Calculated properties

At the r2SCAN ΔSCF on r2SCAN+rVV10 geometries level, a C atom (bonded to 3 H and N; C-N 1.49 Å; one of 5 alike) of intact adsorbed Al(NMe2)3 on pristine CoSi2(111) terminated by a complete Si–Co–Si triple layer (coverage 0.91 × 10¹⁴ cm⁻²) (remark: not checked against measurements) shows a core-level C 1s binding-energy shift (relative to C bonded to 3 H and N in gaseous Al(NMe2)3, after adding the adsorbate-free surface's work function) of -0.33 eV, an initial-state part of the C 1s shift (relative to C bonded to 3 H and N in gaseous Al(NMe2)3, after adding the adsorbate-free surface's work function) of 1.75 eV and a final-state (screening) part of the C 1s shift (relative to C bonded to 3 H and N in gaseous Al(NMe2)3, after adding the adsorbate-free surface's work function) of -2.08 eV.